First-principles data

RhPd2Sn4 (R-3m) by r2SCAN -> mean Bader basin volume (Rh) 19.9 Å³, mean Bader basin volume (Pd) 20.3 Å³, mean Bader basin volume (Sn) 21.4 Å³